Compound & Case & Theory & Remark & Hf 4f7/2 XPS peak shift in binding energy, referenced to Hf with 4 bonded I neighbours in HfI4 vapour [eV] \\
\hline
a-HfO2 (6.7 OH/nm²) & Hf atom (bonded to 4 I, and to 2 O of the surface) of intact adsorbed HfI4, coverage 0.84 × 10¹⁴ cm⁻² & PBEsol ΔSCF on r2SCAN+rVV10 geometries & not checked against measurements; one small patch, and a learned potential made the glass; less sure for a transition metal in a compound & -1.98 \\